| formula | space group | system | functional | remark | result |
|---|---|---|---|---|---|
| an adlayer of NH2 on Si-terminated HfSi(210) (axes b < c < a) | - | 1.07 nm² cell | rev-vdW-DF2 | the surface itself rearranges | WF at 9.4 per nm² 2.84 eV; average net Bader charge on each adsorbate at 9.4 nm^-2 -0.64 e |
| overlayer of NH$_2$ on Si-terminated C49-TiSi$_2$(021) (a < c < b setting) | - | cell cross-section 1.36 nm^2 | rev-vdW-DF2 | the surface itself rearranges; may be far too high, as forms that rebuild the surface were set aside | WF at 16.2 per nm² 2.08 eV; average net Bader charge on each adsorbate at 16.2 nm^-2 -0.78 e |
| N(CH$_3$)$_2$-covered Co/Si-terminated CoSi(100) | - | cell cross-section 1.17 nm^2 | rev-vdW-DF2 | - | WF at 3.4 per nm² 3.45 eV; average net Bader charge on each adsorbate at 3.4 nm^-2 -0.66 e; WF at 4.3 per nm² 3.36 eV; average net Bader charge on each adsorbate at 4.3 nm^-2 -0.68 e; WF at 5.1 per nm² 3.19 eV; average net Bader charge on each adsorbate at 5.1 nm^-2 -0.68 e |
| NH$_2$ adlayer on Si-terminated CoSi$_2$(111) | - | cell cross-section 1.12 nm^2 | rev-vdW-DF2 | - | WF at 0.9 per nm² 4.62 eV; average net Bader charge on each adsorbate at 0.9 nm^-2 -0.63 e; WF at 3.6 per nm² 3.27 eV; average net Bader charge on each adsorbate at 3.6 nm^-2 -0.65 e; WF at 5.4 per nm² 3.02 eV; average net Bader charge on each adsorbate at 5.4 nm^-2 -0.68 e |
| NH/MoSi$_2$(110) adlayer (tetragonal, Mo/Si-terminated substrate) | - | cell cross-section 1.25 nm^2 | rev-vdW-DF2 | - | WF at 8.0 per nm² 2.41 eV; average net Bader charge on each adsorbate at 8.0 nm^-2 -1.46 e |
| adlayer of SiCl on the Si-terminated (011) surface of MnP-type RhSi (lattice parameters b < a < c) | - | cell cross-section 1.58 nm^2 | rev-vdW-DF2 | - | WF at 0.6 per nm² 4.94 eV; average net Bader charge on each adsorbate at 0.6 nm^-2 0.30 e; WF at 2.5 per nm² 5.11 eV; average net Bader charge on each adsorbate at 2.5 nm^-2 0.32 e; WF at 5.1 per nm² 5.20 eV; average net Bader charge on each adsorbate at 5.1 nm^-2 0.32 e |
| N adsorbed on clean Cu(110), coverage 16.7 nm⁻² | - | 0.72 nm^2 surface supercell | r2SCAN+rVV10 | a rebuilt layer, which a real surface needn't reach; the slab may be too thin; this method missed its lab check on level shifts | electronic work function 5.26 eV; Φ(modified) − Φ(unmodified) 0.72 eV |
| atomic nitrogen overlayer on the molybdenum (111) surface | - | cell cross-section 1.2 nm^2 | rev-vdW-DF2 | the surface itself rearranges | WF at 20.8 per nm² 6.99 eV; average net Bader charge on each adsorbate at 20.8 nm^-2 -1.10 e |
| pseudomorphic Mo/W(110) | - | 1 ML coverage | r2SCAN+rVV10 | - | electronic work function (EWF) 4.66 eV; shortest interfacial bond length to substrate W 2.65 Å; q$_{Bader}$ per atom (first layer) -0.03 e; absolute Hirshfeld spin moment per atom of the top layer 0.00 μ_B; first moment of the top layer's d-projected DOS relative to E$_F$ -0.18 eV |
| an adlayer of CH3O on N/Ti-terminated TiN(100) | - | 1.07 nm² cell | rev-vdW-DF2 | - | WF at 0.9 per nm² 3.33 eV; average net Bader charge on each adsorbate at 0.9 nm^-2 -0.58 e; WF at 1.9 per nm² 3.42 eV; average net Bader charge on each adsorbate at 1.9 nm^-2 -0.56 e; WF at 3.7 per nm² 3.55 eV; average net Bader charge on each adsorbate at 3.7 nm^-2 -0.55 e |
| pseudomorphic Ag on Pd(100) | - | 2 monolayers | r2SCAN+rVV10 | the slab's magnetism may be an artefact | electronic work function (EWF) 4.40 eV; shortest interfacial bond length to substrate Pd 2.83 Å; q$_{Bader}$ per atom (first layer) 0.09 e; absolute Hirshfeld spin moment per atom of the top layer 0.00 μ_B; first moment of the top layer's d-projected DOS relative to E$_F$ -4.43 eV |
| ruthenium (Ru) | #194 | unsupported (0001) film with a thickness of 1.71 nm, made, thickness: 8 atomic layers, adsorbate: F (ordered, top side only), coverage: 7.9 atoms/nm² | PBEsol on rescaled r2SCAN geometries | this method missed its lab check on elements' work functions | average work function of the top and bottom surfaces 5.70 eV |
| adlayer of tmeda on Si-terminated NiSi2(111) | - | 1.15 nm² cell, tmeda: tetramethylethylenediamine | rev-vdW-DF2 | - | WF at 0.9 per nm² 2.88 eV; average net Bader charge on each adsorbate at 0.9 nm^-2 0.01 e; WF at 2.6 per nm² 2.15 eV; average net Bader charge on each adsorbate at 2.6 nm^-2 -0.06 e |
| N(CH$_3$)$_2$ adlayer on Si-terminated Mo$_3$Si(110) | - | cell cross-section 1.35 nm^2 | rev-vdW-DF2 | a forced packing, past saturation | WF at 6.7 per nm² 3.12 eV; average net Bader charge on each adsorbate at 6.7 nm^-2 -0.73 e; WF at 7.4 per nm² 3.27 eV; average net Bader charge on each adsorbate at 7.4 nm^-2 -0.76 e |
| cobalt aluminide (CoAl) | #221 | unsupported (110) film with a thickness of 0.8 nm, made, number of atomic layers N = 4 | PBEsol | this method missed its lab check on elements' work functions | workfunction ϕ 4.95 eV |
| pseudomorphic Mo/Pd(111) | - | 3 ML film | r2SCAN+rVV10 | the slab's magnetism may be an artefact | electronic work function (EWF) 5.12 eV; shortest interfacial bond length to substrate Pd 2.69 Å; q$_{Bader}$ per atom (first layer) 0.28 e; absolute Hirshfeld spin moment per atom of the top layer 0.00 μ_B; first moment of the top layer's d-projected DOS relative to E$_F$ 0.00 eV |
| ruthenium aluminide (RuAl) | #221 | unsupported nanowire of diameter 1.84 nm with its axis along [100], made, Al$_{30}$Ru$_{30}$ per period, 60 atoms in total | r2SCAN | this method missed its lab check on elements' work functions; magnetic here, unlike the bulk, perhaps spuriously | workfunction ϕ 4.35 eV |
| an adlayer of Cp on Ni/Si-terminated NiSi(111) | - | 1.54 nm² cell | rev-vdW-DF2 | the surface itself rearranges | WF at 3.9 per nm² 3.69 eV; average net Bader charge on each adsorbate at 3.9 nm^-2 -1.45 e |
| one Co atom on free-standing graphene with a divacancy | - | where it lands, in a periodic sheet of 70 atoms | r2SCAN+rVV10 | - | adatom-side work function 4.55 eV |
| Al3Sc | Pm-3m | free-standing 1.68 nm diameter [111] nanowire, 92 atoms per repeat, as Al69Sc23 | PBEsol on rescaled r2SCAN geometries | this method missed its lab check on elements' work functions | workfunction ϕ 3.85 eV |
| pseudomorphic Rh/Zn(0001) | - | 3 ML film | r2SCAN+rVV10 | - | electronic work function (EWF) 5.27 eV; shortest interfacial bond length to substrate Zn 2.62 Å; q$_{Bader}$ per atom (first layer) -0.16 e; absolute Hirshfeld spin moment per atom of the top layer 0.29 μ_B; first moment of the top layer's d-projected DOS relative to E$_F$ -2.08 eV |
| zirconium nitride (ZrN) | #225 | unsupported nanowire of diameter 0.78 nm with its axis along [100], made, Zr$_9$N$_9$ per period, 18 atoms in total | RPBE on rescaled r2SCAN geometries | this method missed its lab check on elements' work functions | workfunction ϕ 2.10 eV |
| iridium monosilicide (IrSi) | #62 | unsupported (100) film with a thickness of 0.83 nm, made, slab of 9 atomic layers cleaved to leave Si 1.00 Å above the underlying Ir plane on each face | RPBE on rescaled r2SCAN geometries | this method missed its lab check on elements' work functions | workfunction ϕ 4.88 eV |
| MoP | P-6m2 | free-standing 1.75 nm thick (0001) film, 11 atomic layers, both faces Mo-terminated, with 5.5 F atoms/nm² adsorbed in an ordered layer on the top face | RPBE on rescaled r2SCAN geometries | this method missed its lab check on elements' work functions | average work function of the top and bottom surfaces 4.22 eV |
| tungsten (W) | #229 | unsupported nanowire of diameter 0.6 nm with its axis along [110], made, 8 atoms per unit cell | RPBE on rescaled r2SCAN geometries | this method missed its lab check on elements' work functions | workfunction ϕ 4.07 eV |
| an adlayer of atomic Br on Al-terminated γ-TiAl(110) | - | 1.37 nm² cell | rev-vdW-DF2 | the surface itself rearranges | WF at 4.4 per nm² 4.96 eV; average net Bader charge on each adsorbate at 4.4 nm^-2 -0.78 e; WF at 5.8 per nm² 5.15 eV; average net Bader charge on each adsorbate at 5.8 nm^-2 -0.76 e; WF at 7.3 per nm² 5.24 eV; average net Bader charge on each adsorbate at 7.3 nm^-2 -0.75 e |
| cobalt (Co) | #194 | unsupported (0001) film with a thickness of 0.79 nm, made, number of atomic layers N = 4 | PBEsol | this method missed its lab check on elements' work functions | workfunction ϕ 5.07 eV |
| NH$_3$-covered Al/Rh-terminated RhAl(110) | - | cell cross-section 1.01 nm^2 | rev-vdW-DF2 | - | WF at 4.0 per nm² 2.71 eV; average net Bader charge on each adsorbate at 4.0 nm^-2 -0.04 e; WF at 4.9 per nm² 2.59 eV; average net Bader charge on each adsorbate at 4.9 nm^-2 -0.02 e |
| atomic carbon overlayer on the rhodium (211) surface | - | cell cross-section 1.07 nm^2 | rev-vdW-DF2 | the surface itself rearranges | WF at 11.2 per nm² 5.42 eV; average net Bader charge on each adsorbate at 11.2 nm^-2 -0.48 e; WF at 13.1 per nm² 5.50 eV; average net Bader charge on each adsorbate at 13.1 nm^-2 -0.47 e |
| CO adlayer on Si-terminated NbSi$_2$(10$\bar{1}$2) | - | cell cross-section 1.53 nm^2 | rev-vdW-DF2 | - | WF at 5.9 per nm² 5.38 eV; average net Bader charge on each adsorbate at 5.9 nm^-2 -1.03 e; WF at 6.5 per nm² 5.31 eV; average net Bader charge on each adsorbate at 6.5 nm^-2 -0.97 e; WF at 7.8 per nm² 5.27 eV; average net Bader charge on each adsorbate at 7.8 nm^-2 -0.89 e |
| pseudomorphic Mo/Rh(111) | - | 3 ML film | r2SCAN+rVV10 | the slab's magnetism may be an artefact | electronic work function (EWF) 5.35 eV; shortest interfacial bond length to substrate Rh 2.65 Å; q$_{Bader}$ per atom (first layer) 0.30 e; absolute Hirshfeld spin moment per atom of the top layer 0.00 μ_B; first moment of the top layer's d-projected DOS relative to E$_F$ -0.01 eV |
| coherent epitaxial Cu layer on an fcc Co(100) substrate | - | 1 ML coverage | r2SCAN+rVV10 | - | electronic work function (EWF) 4.76 eV; shortest interfacial bond length to substrate Co 2.50 Å; q$_{Bader}$ per atom (first layer) -0.07 e; absolute Hirshfeld spin moment per atom of the top layer 0.03 μ_B; first moment of the top layer's d-projected DOS relative to E$_F$ -2.50 eV |